Sn7Ge2Si5 (space group R3m), Al substituting for Ge (next to 1 Si and 3 Sn), 1 in 6
functional: DFT (r2SCAN)
density of states N(E) averaged over approximately E_F ± 0.4 eV: 0.102 states/eV per atom

MoAl5 (space group P6322), Hf(Mo), 1/8 substitution
functional: DFT-PBEsol
density of states N(E) averaged over approximately E_F ± 0.4 eV: 0.249 states/eV per atom

ordered Ta5Ge2.5Si0.5 (space group F222), W(Ta) (4-fold site), 1/20 substitution
functional: DFT-PBEsol
density of states N(E) averaged over approximately E_F ± 0.4 eV: 0.419 states/eV per atom

TaWSe3Te (space group P3m1)
functional: r2SCAN+SOC
density of states N(E) averaged over approximately E_F ± 0.4 eV: 0.376 states/eV per atom

MgHf2In (space group P4/mmm)
functional: hybrid DFT (HSE06)
density of states N(E) averaged over approximately E_F ± 0.4 eV: 0.654 states/eV per atom

HfFeB4 (space group Cmmm), S(B) (site 2 of 3), 1/16 substitution
functional: DFT (r2SCAN)
density of states N(E) averaged over approximately E_F ± 0.4 eV: 0.350 states/eV per atom

IrGe4 (space group C2/c), Ir(i)⁰, cell size N_atoms = 30
functional: hybrid DFT (HSE06)
remark: doubtful: the cells may differ in a second way, such as a distortion that only some of them made, so their differences needn't come from the stated change
density of states N(E) averaged over approximately E_F ± 0.4 eV: 0.166 states/eV per atom

Pt5NiAs (space group Pmmm), Sb(As), 1/4 substitution
functional: optPBE-vdW
density of states N(E) averaged over approximately E_F ± 0.4 eV: 1.125 states/eV per atom
total magnetic moment per cell: 0.000 μB
maximum spin magnetic moment on a single atom: 0.500 μB

Nb5Cu4Si4 (space group I4/m), Ag(Cu), 1/12 substitution
functional: DFT-PBEsol
density of states N(E) averaged over approximately E_F ± 0.4 eV: 0.344 states/eV per atom

Hf3Te (space group P1), Hf(Te)⁰, cell size N_atoms = 32
functional: DFT-PBEsol
density of states N(E) averaged over approximately E_F ± 0.4 eV: 0.745 states/eV per atom

Ti2Nb2GaC3 (space group P63/mmc)
functional: DFT (LDA)
density of states N(E) averaged over approximately E_F ± 0.4 eV: 0.457 states/eV per atom

HfNiP (space group P-6m2), Al(Ni), 1/12 substitution
functional: MS1
density of states N(E) averaged over approximately E_F ± 0.4 eV: 0.432 states/eV per atom

Ba3Ag2Au2In2 (space group Cm)
functional: DFT (r2SCAN)
density of states N(E) averaged over approximately E_F ± 0.4 eV: 0.622 states/eV per atom
mixing energy relative to Ba3Au4In2 and Ba3Ag4In2 in the C2/m structure: -2.480 meV/atom

NbCrN (space group P4/nmm), neutral Nb vacancy, 24-atom cell
functional: DFT-PBEsol
density of states N(E) averaged over approximately E_F ± 0.4 eV: 0.479 states/eV per atom

Sc4IrPd3 (space group P4/mmm), Li(Pd) (14-fold site), 1/12 substitution
functional: r2SCAN+rVV10+SOC
density of states N(E) averaged over approximately E_F ± 0.4 eV: 0.610 states/eV per atom

Sc4SnGeN (space group Cmcm)
functional: r2SCAN+D3(BJ)
density of states N(E) averaged over approximately E_F ± 0.4 eV: 0.647 states/eV per atom
mixing energy relative to Sc4Sn2N and Sc4Ge2N in the I4/mmm structure: 17.91 meV/atom